Relaxed structures from a DFT study of these cases:
- N on O's site with added H near the interface of amorphous HfO2 on amorphous In3GaZn2O8
- N on O's site near the interface of amorphous HfO2 on amorphous In3GaZn2O8

They can include metastable forms and reference structures, such as a clean host or a free molecule. Learned potentials proposed many of the starting structures, and made any amorphous part.

A periodic cell (Ga10HHf40In30NO159Zn20, charge +3, net moment 1 μB), relaxed in r2SCAN:
261
Lattice="11 0 0 0 11 0 0 0 26.6804" pbc="T T T"
O 7.887 0.913 0.022
O 4.348 5.726 0.328
In 1.708 9.241 0.267
O 5.057 0.009 0.526
Ga 0.832 4.079 0.749
O 3.458 8.248 0.719
O 10.491 5.388 0.911
In 9.623 1.828 0.953
Zn 5.006 1.887 1.067
O 0.363 7.79 1.14
O 6.996 5.317 1.429
Zn 6.898 7.395 1.456
O 7.415 9.604 1.488
O 8.83 7.334 1.604
In 9.645 9.366 1.786
O 0.57 2.61 1.925
O 0.7 10.211 1.915
In 1.868 0.953 2.004
O 1.928 5.055 1.982
In 4.808 9.499 1.957
Zn 7.175 0.435 2.12
In 3.645 6.496 2.104
In 8.874 5.242 2.349
O 3.555 2.163 2.423
Zn 5.904 4.121 2.431
Ga 0.719 6.453 2.417
O 9.185 0.373 2.454
O 6.409 2.272 2.476
O 9.126 3.177 2.767
O 5.371 7.612 2.762
O 3.12 10.415 2.96
Zn 3.011 3.803 3.297
O 2.105 7.34 3.295
O 4.594 5.016 3.469
O 5.799 10.725 3.477
O 10.488 5.908 3.669
In 1.528 9.246 3.721
Zn 4.252 0.866 3.826
Zn 7.709 2.41 3.939
O 10.252 9.077 3.893
In 10.986 3.366 3.987
O 0.68 1.251 4.255
O 7.875 5.612 4.253
In 9.926 0.114 4.497
In 5.749 6.57 4.662
In 9.222 7.37 4.669
O 1.841 3.946 4.79
O 7.986 0.683 4.923
O 7.261 8.079 4.903
In 6.626 9.945 5.284
O 3.502 1.356 5.484
O 9.778 3.622 5.648
O 7.029 3.096 5.665
O 3.826 6.917 5.682
O 1.839 9.338 5.778
Ga 8.098 4.631 5.852
In 1.534 1.098 6.22
In 2.603 5.263 6.205
O 4.74 9.724 6.307
O 6.293 5.488 6.377
O 10.619 0.034 6.516
Ga 3.348 8.483 6.525
O 9.904 7.896 6.557
Ga 4.27 0.428 6.891
In 7.646 1.428 6.906
Zn 5.499 3.6 6.861
Zn 0.286 9.17 6.975
O 7.423 10.37 7.203
O 5.582 1.594 7.425
O 3.831 4.237 7.499
O 8.81 5.268 7.472
O 1.024 5.485 7.496
In 10.577 3.941 7.665
O 2.751 0.302 7.901
O 0.834 2.218 7.921
Ga 9.157 7.012 7.942
O 9.043 2.311 8.098
Zn 6.339 6.073 8.18
O 2.843 8.092 8.265
In 10.31 0.585 8.572
O 6.313 4.09 8.796
O 7.55 7.526 8.756
O 0.483 9.763 8.862
Zn 1.484 6.71 8.968
In 7.016 9.612 9.066
Zn 2.153 1.926 9.321
O 10.429 6.987 9.287
Zn 5.422 1.305 9.409
In 2.628 9.792 9.516
In 4.309 4.46 9.572
O 5.015 10.384 9.6
In 7.999 3.381 9.724
O 9.039 10.021 9.712
O 7.272 1.238 9.829
O 10.015 4.197 9.846
O 5.281 6.44 9.838
O 3.994 2.431 9.88
O 2.651 5.642 10.247
Ga 10.519 8.784 10.253
O 10.368 1.234 10.543
O 2.288 0.455 10.719
O 1.34 8.02 10.71
Ga 9.817 5.909 10.79
In 7.006 7.07 11.034
In 3.752 7.203 11.103
O 1.667 2.962 11.187
O 8.022 5.266 11.203
O 6.701 9.121 11.184
In 8.574 0.402 11.311
O 9.184 7.657 11.327
In 10.623 3.038 11.596
O 3.56 9.17 11.578
Ga 5.177 10.125 11.581
Zn 0.757 0.388 11.849
N 8.07 2.534 11.816
In 3.545 1.905 11.917
H 7.064 2.415 12.006
O 4.09 4.059 12.09
In 2.058 4.776 12.129
O 10.784 9.7 12.068
O 10.864 5.204 12.19
O 5.441 0.907 12.259
O 5.375 6.772 12.544
In 1.343 8.358 12.784
Zn 8.081 4.326 12.931
O 10.774 1.552 13.129
In 9.143 8.714 13.143
O 2.554 6.581 13.205
O 8.15 10.621 13.176
Ga 5.003 5.101 13.264
O 2.59 0.951 13.54
O 5.237 9.842 13.661
O 6.443 4.148 13.851
O 10.729 7.48 13.884
O 1.238 3.904 13.976
O 7.72 7.551 14.032
Zn 5.888 8.034 14.014
Hf 6.349 0.451 14.238
Zn 3.401 10.336 14.313
O 9.272 4.48 14.406
Hf 0.005 5.572 14.392
Zn 9.743 0.65 14.633
Hf 1.188 1.988 14.678
O 2.24 8.764 14.666
O 4.298 5.299 14.988
O 5.222 1.977 15.129
Hf 3.13 6.992 15.343
O 0.446 10.889 15.311
O 8.029 0.66 15.417
Zn 8.25 6.711 15.636
O 10.465 2.335 15.695
O 4.877 7.992 15.684
Hf 5.782 3.955 15.828
O 1.474 5.921 15.855
O 5.828 10.77 16.149
O 2.454 2.362 16.213
O 9.957 5.911 16.274
O 3.099 10.722 16.258
Hf 9.342 3.784 16.403
O 6.826 5.56 16.449
O 7.475 2.947 16.514
Hf 1.349 9.737 16.645
Hf 4.299 1.219 16.837
O 7.604 8.031 17.026
Hf 5.764 9.009 17.196
O 2.482 7.848 17.289
Hf 7.77 0.989 17.361
O 4.561 3.472 17.37
O 10.772 8.303 17.358
O 0.156 4.113 17.589
Hf 0.66 6.451 17.682
O 9.452 10.742 17.662
Hf 2.066 3.341 17.897
O 8.664 4.731 18.199
O 5.907 1.305 18.286
O 9.239 2.159 18.259
Hf 9.024 8.851 18.323
Hf 6.922 6.176 18.371
O 1.276 10.689 18.446
O 5.278 7.427 18.452
O 4.454 9.937 18.528
O 7.198 10.074 18.53
O 3.351 1.872 18.667
O 2.178 5.208 18.726
O 0.905 2.164 19.122
Hf 10.495 0.576 19.23
O 6.074 4.768 19.326
Hf 3.542 8.185 19.379
Hf 5.218 2.983 19.451
Hf 10.153 3.669 19.478
O 10.654 5.851 19.489
O 8.338 7.201 19.459
O 1.444 7.717 19.72
O 9.999 9.512 19.983
Hf 2.499 0.669 20.086
Hf 5.9 10.719 20.065
O 6.81 2.389 20.501
O 4.502 1.054 20.725
O 9.848 1.943 20.718
O 8.721 4.463 20.698
Hf 1.527 5.791 20.657
O 3.607 6.607 20.659
O 2.696 9.695 20.725
O 5.074 9.062 20.915
O 0.638 0.178 21.001
O 4.274 3.706 21.122
O 0.513 3.993 21.06
Hf 9.272 6.326 21.131
Hf 0.674 9.075 21.201
O 7.331 10.667 21.409
O 2.295 1.919 21.717
O 0.078 6.97 21.866
Hf 7.493 3.456 21.977
Hf 0.327 2.116 22.113
O 8.021 7.604 22.079
Hf 4.39 5.497 22.22
O 6.408 5.183 22.36
O 2.256 5.64 22.542
Hf 3.896 9.126 22.598
Hf 4.139 2.15 22.656
Hf 8.195 9.516 22.672
O 1.948 8.554 22.816
O 10.21 9.402 22.798
O 4.175 0.03 23.114
O 8.85 5.338 23.063
O 6.183 2.353 23.258
O 8.873 2.594 23.293
O 4.803 7.358 23.271
O 4.028 4.052 23.617
O 0.602 0.658 23.736
O 0.428 3.236 23.827
Hf 7.252 6.56 23.785
Hf 1.347 6.862 23.837
O 7.26 8.621 24.265
O 8.594 10.9 24.286
Hf 9.713 4.186 24.549
O 3.211 1.837 24.564
Hf 7.494 1.701 24.689
Hf 10.499 10.237 24.702
O 6.121 0.167 24.922
O 10.925 5.892 24.9
O 3.748 9.185 24.855
O 5.755 5.777 24.99
O 2.802 6.298 25.058
O 0.575 8.487 25.245
Hf 4.114 0.11 25.261
Hf 1.173 1.884 25.287
O 8.056 3.47 25.54
O 8.4 6.228 25.481
Hf 3.86 4.296 25.593
Hf 4.486 7.366 25.588
Hf 7.278 9.857 26.04
O 10.825 0.556 26.212
O 10.604 3.115 26.208
O 9.278 9.124 26.221
O 5.307 3.131 26.331
O 2.173 3.495 26.298
Zn 6.77 4.689 26.302
Hf 10.022 7.085 26.344
O 2.374 0.299 26.512
O 6.044 8.28 26.578

A periodic cell (Ga10HHf40In30NO159Zn20, charge +4), relaxed in r2SCAN:
261
Lattice="11 0 0 0 11 0 0 0 26.6804" pbc="T T T"
In 1.708 9.232 0.254
O 4.341 5.799 0.35
O 5.069 10.935 0.482
Ga 0.811 4.064 0.732
O 3.457 8.269 0.753
In 9.616 1.81 0.929
O 10.475 5.369 0.924
Zn 4.99 1.749 1.058
O 0.418 7.743 1.142
O 7.004 5.339 1.42
Zn 6.912 7.404 1.427
O 7.392 9.639 1.485
O 8.86 7.34 1.703
In 9.595 9.383 1.777
O 0.555 2.598 1.921
O 0.673 10.181 1.906
In 1.842 0.922 1.951
Zn 5.705 4.065 2.022
O 1.928 5.034 1.967
In 4.836 9.484 1.967
In 3.621 6.524 2.125
Zn 7.187 0.419 2.217
In 8.849 5.206 2.332
O 3.522 2.106 2.411
Ga 0.707 6.409 2.419
O 9.215 0.39 2.451
O 6.359 2.232 2.458
O 9.114 3.162 2.815
O 5.378 7.599 2.781
O 3.094 10.387 2.953
Zn 2.998 3.775 3.216
O 4.6 4.968 3.391
O 2.079 7.273 3.386
O 5.74 10.681 3.549
O 10.503 5.818 3.685
In 1.514 9.21 3.686
Zn 4.208 0.852 3.814
Zn 7.612 2.437 3.888
O 10.258 9.08 3.922
In 10.963 3.383 3.972
O 0.648 1.268 4.285
O 7.913 5.569 4.282
In 9.913 0.127 4.46
In 5.813 6.447 4.554
In 9.221 7.349 4.584
O 1.857 3.864 4.765
O 7.957 0.637 4.87
O 7.258 7.993 4.988
In 6.583 9.861 5.265
O 3.492 1.308 5.51
O 7.032 3.06 5.674
O 9.787 3.595 5.728
O 3.936 6.876 5.756
O 1.835 9.33 5.785
Ga 8.108 4.582 5.858
In 2.679 5.214 6.076
In 1.524 1.061 6.191
O 6.324 5.419 6.371
O 10.581 0.034 6.545
O 9.935 7.786 6.519
Ga 3.325 8.441 6.513
O 4.749 9.653 6.452
In 7.663 1.361 6.811
Zn 5.467 3.535 6.834
Ga 4.26 0.387 6.899
Zn 0.22 9.164 6.901
O 7.43 10.302 7.162
O 1.042 5.494 7.305
O 5.613 1.487 7.417
O 3.816 4.206 7.49
In 10.714 3.944 7.606
O 8.787 5.176 7.603
O 2.75 0.318 7.94
O 0.8 2.176 7.923
Zn 6.083 6.423 7.874
Ga 9.213 6.968 7.93
O 8.829 2.183 8.278
O 2.822 8.048 8.277
In 10.308 0.629 8.59
O 7.577 7.494 8.679
Zn 1.521 6.633 8.758
O 0.431 9.706 8.86
O 6.199 3.663 8.971
In 7.085 9.582 9.018
Zn 5.675 1.756 9.348
In 8.15 3.92 9.347
O 10.578 7.061 9.272
Zn 2.103 1.932 9.352
In 2.471 9.854 9.47
In 4.215 4.421 9.56
O 5.308 6.341 9.608
O 9.037 10.077 9.628
O 10.166 4.268 9.78
O 3.949 2.36 9.922
O 6.611 0.347 10.226
O 2.623 5.727 10.168
Ga 10.368 8.841 10.197
O 4.442 9.466 10.243
O 10.29 1.276 10.583
In 3.814 7.458 10.647
O 2.179 0.45 10.777
Ga 9.93 5.945 10.761
In 6.953 6.964 10.883
O 1.943 8.326 11.027
O 1.56 3.025 11.138
O 8.113 5.283 11.133
O 6.865 8.97 11.13
O 9.199 7.641 11.223
In 8.572 0.281 11.324
Ga 5.538 10.252 11.517
O 7.183 2.919 11.656
In 10.546 3.084 11.799
Zn 0.654 0.365 11.904
In 3.328 1.955 11.937
N 8.279 2.425 11.867
H 5.944 1.787 11.99
O 4 4.082 12.021
O 10.69 9.631 11.957
In 2.015 4.871 12.052
O 10.89 5.297 12.177
O 5.146 6.81 12.322
O 5.377 1.101 12.41
In 1.203 8.344 12.945
In 8.984 8.622 13.075
O 7.959 10.476 13.135
O 10.672 1.439 13.199
Ga 4.907 5.142 13.191
Zn 7.998 5.144 13.19
O 5.151 9.837 13.387
O 2.116 6.441 13.496
O 2.538 0.931 13.556
O 6.409 4.254 13.718
O 7.605 7.2 13.802
O 1.147 3.798 13.878
Zn 5.782 7.977 13.856
O 10.55 7.533 13.955
Hf 6.325 0.37 14.371
O 9.352 4.519 14.355
Hf 0.13 5.594 14.434
Zn 3.379 10.356 14.387
O 2.272 8.761 14.682
Zn 9.739 0.64 14.849
Hf 1.136 1.958 14.757
O 4.292 5.314 14.933
O 5.247 1.958 15.101
O 0.446 10.863 15.349
Hf 3.099 6.959 15.411
O 7.997 0.415 15.492
Zn 8.316 6.762 15.614
O 4.902 7.972 15.567
O 10.418 2.356 15.747
Hf 5.829 3.932 15.75
O 1.533 5.782 15.986
O 5.604 10.642 16.038
O 2.451 2.439 16.206
O 10.027 5.966 16.231
O 3.013 10.8 16.284
O 7.502 2.84 16.357
Hf 9.28 3.889 16.436
O 6.958 5.477 16.361
Hf 1.335 9.726 16.737
Hf 4.274 1.266 16.838
O 7.659 8.021 16.942
Hf 5.78 8.899 17.183
O 4.674 3.454 17.313
O 2.477 7.859 17.268
Hf 7.809 1.016 17.422
O 10.774 8.302 17.392
O 0.109 4.123 17.618
Hf 0.631 6.44 17.742
O 9.48 10.735 17.69
Hf 1.987 3.36 17.923
O 5.907 1.278 18.242
O 8.624 4.672 18.2
O 9.231 2.127 18.297
Hf 9.016 8.849 18.341
Hf 7.068 6.004 18.361
O 5.282 7.352 18.368
O 4.474 9.874 18.499
O 7.182 10.05 18.453
O 1.277 10.683 18.494
O 3.349 1.914 18.658
O 2.178 5.187 18.764
O 0.89 2.152 19.135
Hf 10.483 0.583 19.276
Hf 5.225 3.002 19.444
O 5.983 4.813 19.368
Hf 3.602 8.138 19.402
Hf 10.046 3.705 19.472
O 10.663 5.88 19.528
O 8.322 7.215 19.457
O 1.483 7.708 19.722
O 10.004 9.493 20.001
Hf 5.872 10.675 20.021
Hf 2.499 0.686 20.099
O 6.835 2.413 20.448
O 4.515 1.034 20.701
O 9.818 1.958 20.73
O 8.687 4.533 20.732
Hf 1.524 5.778 20.691
O 3.62 6.579 20.693
O 2.709 9.706 20.729
O 5.068 9.011 20.883
O 0.637 0.188 21.023
O 0.479 3.999 21.06
O 4.309 3.679 21.16
Hf 9.279 6.373 21.157
Hf 0.698 9.074 21.201
O 7.327 10.639 21.341
O 2.304 1.93 21.724
O 0.103 6.977 21.891
Hf 7.475 3.457 21.963
Hf 0.316 2.143 22.104
O 7.993 7.626 22.071
Hf 4.406 5.476 22.253
O 6.421 5.185 22.392
O 2.262 5.612 22.572
Hf 3.897 9.108 22.588
Hf 8.204 9.533 22.649
Hf 4.152 2.14 22.668
O 1.959 8.542 22.819
O 10.22 9.391 22.792
O 4.189 0.009 23.1
O 8.876 5.412 23.096
O 6.201 2.333 23.233
O 8.91 2.621 23.246
O 4.823 7.362 23.276
O 0.611 0.66 23.733
O 4.062 4.03 23.666
O 0.448 3.245 23.827
Hf 7.246 6.598 23.791
Hf 1.35 6.853 23.849
O 8.626 10.914 24.241
O 7.276 8.658 24.259
Hf 9.727 4.193 24.523
Hf 7.55 1.681 24.649
O 3.237 1.819 24.582
Hf 10.51 10.234 24.689
O 3.707 9.167 24.849
O 6.125 0.2 24.915
O 10.925 5.897 24.928
O 5.744 5.788 24.997
O 2.806 6.277 25.075
Hf 4.116 0.08 25.238
O 0.572 8.481 25.249
Hf 1.183 1.88 25.274
O 8.034 3.49 25.468
O 8.379 6.269 25.524
Hf 3.847 4.352 25.635
Hf 4.49 7.384 25.603
Hf 7.267 9.883 26.071
O 10.85 0.548 26.208
O 10.587 3.109 26.194
O 9.278 9.128 26.235
O 2.163 3.502 26.286
Zn 6.877 4.795 26.257
Hf 10.032 7.092 26.368
O 2.387 0.289 26.515
O 7.921 0.945 26.628
O 6.045 8.277 26.555
O 5.24 3.314 26.671

A periodic cell (Ga10HHf40In30NO159Zn20, charge +4), relaxed in r2SCAN:
261
Lattice="11 0 0 0 11 0 0 0 26.6804" pbc="T T T"
In 1.716 9.225 0.245
O 4.358 5.723 0.34
O 5.068 10.981 0.497
Ga 0.822 4.064 0.729
O 3.462 8.243 0.737
In 9.62 1.81 0.921
O 10.498 5.378 0.915
Zn 5.056 1.844 1.036
O 0.406 7.765 1.146
O 6.992 5.285 1.427
Zn 6.905 7.371 1.395
O 7.393 9.64 1.48
O 8.847 7.331 1.64
In 9.599 9.386 1.763
In 1.882 0.934 1.913
O 0.577 2.594 1.913
In 4.867 9.488 1.946
O 0.682 10.205 1.886
O 1.94 5.05 1.951
In 3.636 6.508 2.102
Zn 7.19 0.406 2.247
In 8.871 5.231 2.314
O 9.211 0.397 2.449
O 3.564 2.131 2.383
Zn 5.847 4.105 2.377
Ga 0.72 6.423 2.414
O 6.383 2.26 2.478
O 9.137 3.183 2.784
O 5.386 7.59 2.75
O 3.116 10.393 2.91
Zn 2.99 3.773 3.199
O 2.096 7.288 3.371
O 4.573 5.005 3.486
O 5.761 10.687 3.561
O 10.497 5.859 3.671
In 1.523 9.23 3.651
Zn 4.218 0.849 3.795
Zn 7.692 2.445 3.894
O 10.261 9.086 3.89
In 10.971 3.367 3.969
O 0.645 1.276 4.288
O 7.895 5.611 4.253
In 9.923 0.122 4.458
In 5.8 6.55 4.589
In 9.224 7.373 4.583
O 1.843 3.92 4.721
O 7.975 0.682 4.869
O 7.276 8.065 4.955
In 6.628 9.925 5.322
O 3.456 1.298 5.473
O 7.042 3.131 5.632
O 9.777 3.625 5.701
O 3.917 6.948 5.729
O 1.82 9.411 5.746
Ga 8.108 4.646 5.846
In 2.642 5.287 6.021
In 1.512 1.007 6.2
O 6.338 5.524 6.381
O 4.775 9.685 6.441
O 10.553 0.041 6.539
O 9.916 7.808 6.512
Ga 3.311 8.514 6.48
In 7.687 1.439 6.801
Zn 5.474 3.612 6.78
Ga 4.271 0.422 6.862
Zn 0.214 9.173 6.9
O 7.55 10.371 7.205
O 5.621 1.554 7.296
O 1.04 5.489 7.31
O 3.811 4.282 7.399
In 10.7 3.939 7.596
O 8.786 5.194 7.588
O 2.793 0.3 7.939
O 0.798 2.17 7.905
Zn 5.984 6.505 7.891
Ga 9.183 6.989 7.926
O 2.754 8.093 8.203
O 8.854 2.246 8.27
In 10.263 0.621 8.604
O 7.551 7.532 8.688
Zn 1.491 6.669 8.754
O 0.426 9.76 8.82
O 6.162 3.719 8.866
In 7.28 9.661 9.109
Zn 5.607 1.784 9.239
O 10.536 7.054 9.228
Zn 2.102 1.919 9.318
In 8.103 3.965 9.34
In 4.165 4.495 9.459
In 2.489 9.806 9.455
O 5.167 6.42 9.616
O 3.922 2.462 9.848
O 10.135 4.308 9.785
O 9.129 10.169 9.895
O 6.128 0.156 10.014
O 2.543 5.711 10.194
Ga 10.574 8.839 10.28
O 10.456 1.347 10.537
O 2.297 0.465 10.712
Ga 9.937 5.993 10.758
In 6.848 6.954 10.818
O 4.047 9.273 10.815
O 1.457 8.255 10.88
In 3.602 7.308 11.032
O 7.347 2.72 11.217
O 1.624 3.017 11.178
O 8.093 5.346 11.152
O 6.831 8.931 11.16
O 9.335 7.701 11.261
Ga 5.489 10.184 11.52
In 10.59 3.136 11.663
In 9.133 0.29 11.798
N 8.391 2.378 11.765
H 6.068 1.675 11.861
In 3.457 1.973 11.881
Zn 0.942 0.434 12.016
O 4.027 4.074 12.044
In 2.03 4.826 12.125
O 10.884 5.302 12.197
O 10.714 9.797 12.15
O 5.473 1.11 12.395
O 5.246 6.745 12.38
In 1.161 8.365 12.948
O 10.697 1.505 13.109
In 8.938 8.554 13.097
Ga 4.942 5.095 13.221
Zn 7.958 5.115 13.17
O 2.497 6.628 13.183
O 7.913 10.385 13.204
O 2.518 0.924 13.472
O 5.173 9.866 13.464
O 6.421 4.176 13.757
O 1.162 3.872 13.943
O 7.604 7.139 13.851
Zn 5.812 7.996 13.856
O 10.562 7.494 13.954
Zn 3.381 10.366 14.339
Hf 6.366 0.387 14.37
O 9.278 4.461 14.389
Hf 10.989 5.559 14.431
Hf 1.054 1.968 14.683
O 2.271 8.758 14.658
O 4.274 5.295 14.945
O 5.206 1.953 15.111
O 0.59 10.829 15.345
Hf 3.141 6.986 15.355
O 8.012 0.513 15.51
Zn 9.852 0.382 15.583
O 4.926 7.985 15.578
Zn 8.248 6.727 15.658
O 10.417 2.31 15.78
Hf 5.773 3.924 15.778
O 1.478 5.91 15.84
O 5.706 10.692 16.106
O 2.402 2.342 16.174
O 9.962 5.935 16.244
O 3.106 10.707 16.265
O 7.426 2.856 16.44
O 6.877 5.489 16.408
Hf 9.242 3.843 16.462
Hf 4.256 1.24 16.829
Hf 1.439 9.664 16.772
O 7.664 8.07 16.925
Hf 5.785 8.918 17.191
O 4.569 3.456 17.322
O 2.529 7.843 17.251
O 10.798 8.287 17.383
Hf 7.716 1.025 17.455
O 0.117 4.126 17.57
O 9.5 10.739 17.595
Hf 0.627 6.401 17.698
Hf 2.004 3.322 17.877
O 8.618 4.665 18.201
O 5.848 1.279 18.272
O 9.203 2.11 18.284
Hf 9.033 8.835 18.327
Hf 7.046 5.997 18.391
O 5.32 7.367 18.398
O 4.484 9.871 18.52
O 7.212 10.077 18.495
O 1.296 10.672 18.485
O 3.32 1.882 18.657
O 2.164 5.182 18.7
O 0.863 2.152 19.095
Hf 10.482 0.587 19.262
O 5.967 4.794 19.374
O 8.34 7.221 19.443
Hf 3.626 8.134 19.427
Hf 5.186 2.992 19.456
Hf 10.057 3.707 19.46
O 10.667 5.875 19.501
O 1.504 7.714 19.717
O 10.009 9.527 19.961
Hf 2.491 0.675 20.11
Hf 5.865 10.678 20.051
O 6.816 2.397 20.435
O 4.499 1.035 20.712
O 9.813 1.958 20.711
O 8.687 4.523 20.718
Hf 1.531 5.775 20.659
O 3.631 6.538 20.657
O 2.707 9.706 20.742
O 5.061 9.005 20.906
O 0.624 0.189 21.007
O 0.48 3.999 21.038
O 4.28 3.675 21.151
Hf 9.281 6.364 21.157
Hf 0.696 9.07 21.198
O 7.308 10.643 21.374
O 2.283 1.93 21.716
O 0.104 6.984 21.858
Hf 7.47 3.442 21.95
Hf 0.301 2.142 22.105
O 7.995 7.617 22.067
Hf 4.407 5.481 22.248
O 6.422 5.172 22.387
O 2.256 5.631 22.546
Hf 3.884 9.119 22.617
Hf 4.136 2.141 22.667
Hf 8.188 9.524 22.668
O 1.943 8.556 22.824
O 10.206 9.391 22.777
O 4.184 0.019 23.105
O 8.891 5.407 23.078
O 6.184 2.334 23.217
O 8.89 2.62 23.248
O 4.79 7.354 23.274
O 4.031 4.037 23.636
O 0.59 0.663 23.715
O 0.436 3.249 23.818
Hf 7.266 6.576 23.803
Hf 1.351 6.851 23.846
O 8.612 10.915 24.247
O 7.273 8.633 24.268
Hf 9.715 4.202 24.532
O 3.206 1.819 24.559
Hf 7.516 1.696 24.663
Hf 10.499 10.235 24.683
O 6.125 0.178 24.905
O 10.934 5.893 24.919
O 3.728 9.177 24.856
O 5.757 5.785 24.99
O 2.799 6.284 25.07
Hf 4.121 0.1 25.25
O 0.568 8.482 25.242
Hf 1.169 1.882 25.261
O 8.044 3.494 25.479
O 8.402 6.246 25.508
Hf 3.851 4.3 25.608
Hf 4.488 7.361 25.593
Hf 7.267 9.885 26.073
O 10.841 0.55 26.194
O 10.593 3.113 26.192
O 9.277 9.132 26.224
O 5.301 3.144 26.348
O 2.172 3.474 26.296
Zn 6.768 4.679 26.289
Hf 10.033 7.094 26.358
O 2.379 0.284 26.496
O 7.913 0.949 26.632
O 6.03 8.281 26.56
